DFT results

| Formula | Space group | Case | Theory | Remark | Defect formation enthalpy with the Fermi energy at midgap [eV] |
|---|---|---|---|---|---|
| zinc oxysulphate (Zn3O(SO4)2) | P21/m, monoclinic | Zn interstitial, in the growth that favours it most | r2SCAN with HSE06 band edges | further charges may be stable | 1.94 |